Computed values

| compound | symmetry | system | theory | computed band gap [eV] |
|---|---|---|---|---|
| Ge3O8Sn | R-3 | - | HSE | 3.14 |
| As2CuSe2Tl3 | P-4m2 | - | mBEEF | 0.00 |
| B2 MnRh | - | (110) biaxial strain, ε = +1.6% | HSE | 0.00 |
| AlMo2N4Zr | P3m1 | - | r²SCAN+SOC | 0.00 |
| AgAsCs2 | Cmcm | - | WC | 1.01 |
| Al2LaO6Y | R-3 | - | GGA-PBEsol | 4.17 |
| TiVTaS6 | P3m1 | - | HSE06+D3(BJ) | 0.00 |
| InPdTiZr | P4mm | - | HSE | 0.00 |
| SrCa3Te3S | Amm2 | - | DD-RSH-CAM | 2.73 |
| beta-sodium azide | - | - | HSEsol | 5.38 |
| SrV2O6 | C2/m | - | DD-PBE0+SOC | 5.71 |
| RuSn2 | I4/mcm | (110) biaxial strain, ε = -1% | PBEsol+DMFT | 0.00 |